DFT results

| compound | space group | functional | remark | mixing enthalpy with respect to P4/mmm RhCo<sub>2</sub>NiAl<sub>4</sub> and P4/mmm PtCo<sub>2</sub>NiAl<sub>4</sub> [meV atom⁻¹] |
|---|---|---|---|---|
| tetragonal Al8 Co4 Ni2 Pt1 Rh1 | I4/mmm | DFT-LDA | doubtful: it includes the strain energy of another functional's geometry | 0.880 |